When the dissociation of CH3CF2CH3⁺ into CH3CF2⁺ and CH3 in the gas phase (parent molecule: 2,2-difluoropropane) is calculated with ωB97M-V//ωB97X-D3(BJ) (remark: not checked against measurements), the D(0 K) is 0.64 eV. We ran RPBE//r²SCAN+rVV10 on the ligand transfer O* + SiF4 → O-SiF3* + F*, which hands F to a top Zn atom (originally bonded to 3 O) on bare (10-10) face of hexagonal wurtzite ZnO (simulation cell with a 1.34 nm² cross-section parallel to the surface) (remark: not checked against measurements) and found that its pre-reaction adsorption energy, negative for a bound state is -0.73 eV and its reaction energy from the separated reactants to the product is -0.44 eV. We ran HSE06 on r²SCAN+rVV10 geometries on rock salt AlN with Mg on 25% of the cation sites and Hf on 25% of the cation sites (stress-free, one quasi-random Al24Mg12Hf12N48 cell) (remark: not checked against measurements) and found that its VBM position with the wurtzite VBM as zero, anion-aligned is -0.07 eV and its conduction band minimum relative to that of the wurtzite phase, anion-aligned is -0.55 eV. We ran r²SCAN+rVV10 on scandium-doped tetragonal HfO2 (space group P42/nmc) with Sc on 6.25% of its cation sites and compensating vacancies on 1.56% of its O sites (epitaxially strained to the (001) plane of the polar phase at -3% biaxial strain, in its own lowest-energy orientation, single Hf30Sc2O63 SQS) and found that its average Born effective charge of Sc is 3.96 e, its average Born effective charge of Hf is 5.26 e and its average Born effective charge of O is -2.63 e. When an O atom (neighbours Ga at 1.86 Å (which has 4 O), In at 2.13 Å (5 O), In at 2.21 Å (5 O); 2.43 Å from the defect) at an O vacancy (charge +2; the missing O was bonded to 3 In and 1 Ga; nearest metals In at 2.2 Å, Ga at 2.3 Å, In at 2.3 Å, In at 2.8 Å and Ga at 3.1 Å) in amorphous In-Ga oxide (In:Ga = 3:1) is calculated with r²SCAN (remark: such values missed their lab check; a learned potential made the glass; the sign means little, as η is near 1), the ¹⁷O QCC (C_Q) is -4.55 MHz and the asymmetry parameter η of the electric field gradient tensor is 0.97. When a C atom (in C5H14InO; bonded to H, O and 2 C) of reacted InMe2(OiPr) (turned into C5H14InO (with H from the slab, on O)) on hydroxylated α-cristobalite SiO2(101) (single silanols, 4.9 OH/nm²) (at a coverage of 0.61/nm²) is calculated with HSE06 ΔSCF on r²SCAN+rVV10 geometries (remark: its lab check passed, but had no case like this; other products may be lower), the C 1s binding energy (referenced to the vacuum level of the adsorbate-free surface, calibrated to one measured line) is 292.81 eV. We ran HSE06 on N on O's site in amorphous In-Zn oxide (In:Zn = 1:3) (remark: a learned potential made the glass; not checked against measurements, and a related check on crystals missed; a single hole may be bound too weakly) and found that its spread (1σ) of the +1/0 defect transition level over sites is 0.41 eV, its spread (1σ) of the 0/-1 defect transition level over sites is 0.29 eV, its standard deviation across defect sites of the +1/0 thermodynamic transition level measured from the valence band edge is 0.43 eV and its standard deviation across defect sites of the 0/-1 thermodynamic transition level measured from the valence band edge is 0.29 eV. When tetragonal RbCu4S3 (P4/mmm) (geometry optimized at the r²SCAN level) is calculated with LAK + Boltzmann transport with a constant mean free path (remark: not checked against measurements), the transverse ordinary magnetoresistance Δρ/ρ0 (three-axis mean, B × mean free path = 100 T·nm) is 0.65 %, the transverse ordinary magnetoresistance Δρ/ρ0 (three-axis mean, B × mean free path = 1000 T·nm) is 23 %, the longitudinal orbital MR ratio [ρ(B) − ρ(0)]/ρ(0) at Bℓ = 100 T nm, three-axis mean is 0.14 % and the longitudinal orbital MR ratio [ρ(B) − ρ(0)]/ρ(0) at Bℓ = 1000 T nm, three-axis mean is 2.1 %. When an interstitial O2 molecule in amorphous InGaZnO4 (cooled at 270 K/ps) (charge 0, as a triplet O2 molecule, with O bonded to no metal, and O bonded to In at 2.52 Å) is calculated with r²SCAN (remark: a learned potential made the glass), the bond distance R_O–O is 1.213 Å, the highest harmonic vibrational frequency of the defect atoms (host fixed) is 1511 cm⁻¹ and the mean Bader charge on those oxygen atoms is -0.07 e. We ran LDA on lanthanum-doped Hf0.5Zr0.5O2 in the polar Pca2_1 phase, La on 6.25% of cation sites with compensating V_O on 1.56% of O sites ((111) thin film, 0% epitaxial strain, one Hf15Zr15La2O63 SQS supercell, lowest unconstrained path found for ferroelectric switching of 32 f.u.) (remark: not checked against measurements) and found that its switching barrier Eb is 40.4 meV per formula unit. When Dy-doped anatase TiO2 with 2 Dy substituting for Ti and 1 oxygen vacancy per 16 formula units (most stable of the configurations tested, unstressed, P1 space group, axes in the ideal anatase setting with a ≤ b) is calculated with PBEsol (remark: the same calculation in PBEsol on the r2SCAN+rVV10 structure missed its lab check; the anatase cell is probably only metastable), the optical dielectric constant ε_opt (E ∥ a) is 6.14, the high-frequency dielectric constant along b is 5.84 and the high-frequency relative permittivity parallel to the c axis is 5.60. When an O atom (bonded to 2 In and 1 Ga at 1.83 to 2.14 Å) in amorphous In-Ga-Zn oxide (In:Ga:Zn = 4:2:3) (defect-free, quenched sample 5) is calculated with HSE06 on r²SCAN geometries (remark: such values missed their lab check; a learned potential made the glass), the ¹⁷O QCC (C_Q) is 3.98 MHz. We ran ωB97M-V/SMD//B3LYP-D4 with 12 explicit outer waters on the C6H6O molecule in water (singlet; ligand, in any protonation state: phenolate) and found that its mean total outer-water charge ⟨Q_IAO⟩ is 0.01 e. We ran B2GP-PLYP-D3(BJ)//ωB97X-D3(BJ) on the gas-phase dissociative ionization e⁻ + WO2(OEt)2 → WO2(OEt)⁺ + OEt + 2 e⁻ (remark: not checked against measurements; a structure keeps a stray imaginary mode) and found that its thermochemical onset at 0 K is 13.14 eV. When Be_Si in 4H-SiC (at the h site of Si, total magnetic moment 1 μ_B for q = -1 and 0 μ_B for q = -2) is calculated with r²SCAN (remark: from an extrapolated curve; such values missed their lab check), the energy released on relaxing charge state -1 from the equilibrium geometry of charge state -2 to its own is 0.35 eV and the S (q = -1, from the q = -2 geometry) is 5.9. When the gas-phase DEA reaction SiClI + e⁻ → SiI⁻ + Cl is calculated with CCSD(T)//ωB97X-D3(BJ) (remark: not checked against measurements), the thermochemical onset at 0 K is 2.72 eV. When an O atom (of a hydroxyl; neighbours Zn at 2.12 Å (which has 4 O), In at 2.22 Å (6 O), In at 2.23 Å (5 O); H at 0.975 Å; 0.97 Å from the defect) at interstitial H (charge +1; as a hydroxyl; nearest metals In at 2.5 Å, Zn at 2.6 Å, In at 2.8 Å, In at 2.8 Å and Zn at 2.8 Å) in non-crystalline In–Ga–Zn oxide with [In]:[Ga]:[Zn] = 3:1:1 is calculated with HSE06 ΔSCF on r²SCAN geometries (remark: a learned potential made the glass; includes a lasting rearrangement of the glass; without the cell's charged background, about 0.2 eV higher per unit of positive charge), the O 1s core-level binding energy shift relative to the O average in the defect-free film is 1.66 eV. When the reaction HCl(g) → Cl(surface) + 1/2 H2(g) on Ag(111) + 1.2 Cl/nm² (adsorbed on the bare surface) (simulation cell with a 0.86 nm² cross-section parallel to the surface) is calculated with RPBE//r²SCAN+rVV10 (remark: r2SCAN+rVV10 missed its lab check), the mean ΔE_rxn from zero up to this coverage is -0.28 eV. When Sn_As in cubic InAs (F-43m) ([defect] = 1×10²⁰ cm⁻³, q = -1, ignoring scattering from mobile carriers) is calculated with HSE06 (partly with r²SCAN force constants) + T-matrix and Boltzmann transport (remark: the same calculation in r2SCAN missed its lab check on dopants that give free carriers), the mode-averaged phonon scattering rate at 0.5 THz due solely to defect-induced mass disorder is 0.0084 ns⁻¹, the mode-averaged phonon scattering rate at 1 THz due solely to defect-induced mass disorder is 0.23 ns⁻¹, the mode-averaged phonon scattering rate at 1.5 THz due solely to defect-induced mass disorder is 3.7 ns⁻¹ and the mode-averaged phonon scattering rate at 2 THz due solely to defect-induced mass disorder is 2.3 ns⁻¹. We ran scalar-relativistic ωB97M-V on a pair of neutral B and Lu atoms in vacuum (lowest-lying state found, central collision (b = 0), energy in the centre-of-mass frame) (remark: not checked against measurements) and found that its internuclear separation at closest approach for E = 1 eV is 1.691 Å, its internuclear separation at closest approach for E = 3 eV is 1.538 Å, its internuclear separation at closest approach for E = 10 eV is 1.283 Å, its internuclear separation at closest approach for E = 30 eV is 1.052 Å, its internuclear separation at closest approach for E = 100 eV is 0.817 Å and its internuclear separation at closest approach for E = 300 eV is 0.606 Å. When gaseous Ge(OH) (name: hydroxogermanium) is calculated with ωB97M-V//ωB97X-D3(BJ), the Ge 4p character of the added electron's orbital in the geometry-optimised anion is 90 %, the O 2p character of the added electron's orbital in the geometry-optimised anion is 8 % and the RMS radius of the excess-electron orbital in the relaxed anion is 2.1 Å. We ran harmonic transition-state theory on rev-vdW-DF2 on the surface reaction MoHOF3* + H* ⟶ MoOF3* + H2* on the Mo(110) slab (remark: this method missed its lab check on barriers; only an estimate, as no saddle converged) and found that its log10 of the forward rate constant in s⁻¹ at 200 °C, per site at unit coverages is 4.5, its log10 of the forward rate constant in s⁻¹ at 300 °C, per site at unit coverages is 6.1, its log10 of the forward rate constant in s⁻¹ at 400 °C, per site at unit coverages is 7.3 and its log10(k_rev/s⁻¹) at 300 °C, per site at unit coverages is 8.1. We ran ωB97M-V//ωB97X-D3(BJ) on the gas-phase ion-pair formation e⁻ + AlMe2(dmp) → AlMe(dmp)⁺ + CH3⁻ + e⁻ (dmp: 3-dimethylaminopropyl) (remark: not checked against measurements) and found that its thermochemical onset at 0 K is 8.27 eV. We ran PBEsol on r²SCAN+rVV10 geometries on a free-standing (011) film of 12 cation layers cut from polar orthorhombic (Pca21) ZrO2 (polar axis c, bare, faces named by its polarization as cut) (remark: not checked against measurements) and found that its parent bulk phase energy with the monoclinic (P21/c) bulk set to zero is 52.3 meV per cation. We ran LDA on Ti substituting for Ni at the Σ5 (310)[001] symmetric tilt grain boundary in CsCl-type NiAl (1.29 solute atoms per nm²) (remark: the functionals differ on the solute's moment) and found that its magnetic moment of the Ti impurity is 0.00 μB. We ran PBE0-D3(BJ)//ωB97X-D3(BJ) on the precursor complex for gas-phase conversion of WCl5 and HOSiH2OSiH2OH into W(OSiH2OSiH2OH)Cl4 and HCl (doublet; second reactant: a molecular model of a pair of neighbouring silanols; surface modeled: silica) (remark: not checked against measurements; strong spin-orbit coupling is left out) and found that its ΔH(298 K) relative to separated reactants is -83.4 kJ/mol. We ran r²SCAN ΔSCF on HSE06 geometries on the mean line of the regular As atoms inside the In0.5Ga0.5As in a stack of Al2O3 on cation-terminated In0.5Ga0.5As(001) (remark: one small model of the interface; the alloy is an ordered stand-in) and found that its As 3d binding-energy shift from gaseous AsH3, with the solid referenced to the VBM of In0.5Ga0.5As and the gas to the vacuum level is -8.34 eV. We ran r²SCAN on H_Ge in tetragonal GeSi3 (P-4m2) (atomically ordered alloy) and found that its d_min(H–Si), q = 0 is 1.49 Å, its hydrogen displacement from the lattice site in the 0 charge state is 1.06 Å, its d_min(H–Si), q = -1 is 1.47 Å and its hydrogen displacement from the lattice site in the -1 charge state is 1.10 Å. We ran LAK ΔSCF on r²SCAN geometries on an N atom (bonded to 1 Si at 1.74 Å and 3 Ti at 2.03 to 2.11 Å; bonded to the added Si; in the electrode's outer plane) at Si on Ti's site (0.9 Å outside the electrode's outer plane) in a stack of TiN(001)–amorphous HfO2–TiN(001) junction with O added at an areal density of 5.2 nm⁻² (remark: atoms' shifts narrowly missed their lab check; one small model of the interface; the stack has a lower, rebuilt form; includes a wider rearrangement of the stack; atoms move off their sites) and found that its N 1s core-level shift relative to the same atom in the defect-free structure is -0.10 eV. When 1L α-In2Se3 (at +1% biaxial strain, uniform polarization reversal at fixed lattice, starting with the fourfold metal below and sixfold above, s is the path length over all atoms) is calculated with r²SCAN+rVV10 (remark: not checked against measurements), the energy relative to the start at s = 1.9 Å is 42.0 meV per 5-atom cell, the energy relative to the start at s = 2.31 Å is 36.4 meV per 5-atom cell and the energy relative to the start at s = 2.56 Å is 36.8 meV per 5-atom cell. When S_Si in diamond cubic Si (Fd-3m) (q = +1, 1 unpaired spin, defect density 1e20 cm⁻³, without phonon-carrier scattering) is calculated with HSE06 (partly with r²SCAN force constants) + T-matrix and Boltzmann transport (remark: the same calculation in r2SCAN missed its lab check on dopants that give free carriers; leaves out scattering by the defect's spin or reorientation; from a small supercell, whose images affect the defect strongly), the κph at 300 K for a 20 nm phonon-boundary scattering length is 13.3 W/(m K), the κph at 300 K for a 100 nm phonon-boundary scattering length is 23.9 W/(m K) and the κph at 300 K for a 1000 nm phonon-boundary scattering length is 33.5 W/(m K). We ran r²SCAN+rVV10 on the reaction Si-O + H2 → Si-H + H-O of one molecule with one Si-O bond in porous organosilicate glass (SiCOH) with two methyl groups to three Si (modelled as Si27C18O45H54) (at one 1.63 Å bond picked as typical, with the attacked Si bonded to 3 O and 1 C, and the leaving O to 2 Si at an angle of 133° to the bond) (remark: the glass is a bond-switching model) and found that its zero-point contribution to the precursor-state energy (referenced to the gas-phase molecule and pristine glass) is 0.05 eV, its zero-point energy correction to the transition-state energy relative to the free gas and the empty glass is 0.11 eV and its ZPE correction to the reaction energy (from the gas-phase molecule and pristine glass) is 0.24 eV.